Calculated properties

We ran DD-PBE0 on HSE06 geometries on B incorporated on the C sublattice complexed with Sc incorporated on the Si sublattice in 4H-SiC (4H polytype, charge -1, spin 1/2, on the hexagonal site of C and the quasi-cubic site of Si, about Cs symmetry, nucleus: Sc with 3 C at 2.11 to 2.15 Å and 1 B at 2.15 Å, part of the defect, 2.15 Å from the atom with the most spin) (remark: not checked against measurements) and found that its quadrupole coupling eQVzz/h of ⁴⁵Sc is -16.1 MHz.